First-principles data

crystal; space group; functional; electron MFP at room temperature [nm]
Ca₂MgPd₂; Immm, orthorhombic; phonons alone in PBEsol, at 300 K; 22.2
ordered Ba₀.₅Ca₀.₅Au; Pmmn, orthorhombic; phonons alone in PBEsol, at 300 K; 9.4
Li₂PdF; R3̄m, rhombohedral; phonons alone in PBEsol, at 300 K; 28.8
PtCu; P6̄m2, hexagonal; phonons alone in PBEsol, at 300 K; 19.5
Ti₂IrB₂; Cmmm, orthorhombic; phonons alone in PBEsol, at 300 K; 6.2
CaZn₂; Imma, orthorhombic; phonons alone in PBEsol, at 300 K; 7.8
RbC₃; P3̄m1, trigonal; phonons alone in PBEsol, at 300 K; 14.4
TiTaRu₂; Fm3̄m, cubic; phonons alone in PBEsol, at 300 K; 3.8
HfVSi; P4/nmm, tetragonal; phonons alone in PBEsol, at 300 K; 9.8
ordered Hf₀.₅Zr₀.₅; P6̄m2, hexagonal; phonons alone in PBEsol, at 300 K; 5.0
NaY₃Bi₂Te₂; R3̄m, rhombohedral; phonons alone in PBEsol, at 300 K; 16.5
Ti₅Sn₃Se; P6₃/mcm, hexagonal; phonons alone in r²SCAN, at 300 K; 4.5
Ti₂InB; P6₃/mmc, hexagonal; phonons alone in PBEsol, at 300 K; 5.9
Zr₂PPo; R3̄m, rhombohedral; phonons alone in PBEsol, at 300 K; 6.2
Nb3Sb; Pm-3n; phonons alone in PBEsol, at 300 K; 5.8
ZrSb; P2₁3, cubic; phonons alone in PBEsol, at 300 K; 9.5
BaLaOs₂N₄; P4/mmm, tetragonal; phonons alone in PBEsol, at 300 K; 16.2
ScAlGe; Cmcm, orthorhombic; phonons alone in PBEsol, at 300 K; 10.7
TiP-type zirconium monoarsenide; P6₃/mmc, hexagonal; phonons alone in PBEsol, at 300 K; 9.8
Ti₄GaC₃; R3̄m, rhombohedral; phonons alone in PBEsol, at 300 K; 12.6
Li₂RhGa; F4̄3m, cubic; phonons alone in PBEsol, at 300 K; 12.4
LaAlSiH; P3m1, trigonal; phonons alone in PBEsol, at 300 K; 5.4
CrB-type calcium monosilicide; Cmcm, orthorhombic; phonons alone in PBEsol, at 300 K; 8.6
CsCl-type PdCu; -; phonons alone in r²SCAN, at 300 K; 34.7